Calculated properties

Nb4C3 (C2/c) by r2SCAN+rVV10 → bulk modulus K 245 GPa
Rb3Bi2P3O12 (#230) by r²SCAN → bulk modulus K 84 GPa
Mg2RhB6 (Pbam) by r²SCAN → bulk modulus K 193 GPa
Y2NH3 (Pn-3m) by r²SCAN → bulk modulus K 105 GPa
AlCo2Ge (#225) by r²SCAN → bulk modulus K 197 GPa
AlAgBr4 (#82) by r2SCAN+rVV10 → bulk modulus K 13 GPa
NiN2O6 (#14) by r2SCAN+U → bulk modulus K 41 GPa
double perovskite LuLiCs2Cl6 by r2SCAN+rVV10 → bulk modulus K 27 GPa
Ni4ScY2La (#25) by r²SCAN → bulk modulus K 72 GPa
V15LaF48 (#2) by r2SCAN+U → bulk modulus K 28 GPa
orthorhombic CuGeO3 by r2SCAN+U+rVV10 → bulk modulus K 66 GPa; vs measured: bulk modulus 39.5 GPa (orthorhombic, hydrostatic pressure medium, high-pressure X-ray diffraction)
AlCu17P9 (#119) by r²SCAN → bulk modulus K 127 GPa
Eu3Li3Te2O12 garnet by r²SCAN → bulk modulus K 124 GPa
PdSnF6 (R-3) by r²SCAN → bulk modulus K 27 GPa
Nb3KO8 (#63) by r²SCAN → bulk modulus K 68 GPa
Al5Sc16N12 (#51) by r²SCAN → bulk modulus K 149 GPa